Calculations on Zr3Pd4 (R-3) with r²SCAN yield a states at the Fermi level of 0.55 per eV per atom. With r²SCAN, we obtain for Hf2Rh3Sn (P-3m1) a states at the Fermi level of 0.60 per eV per atom.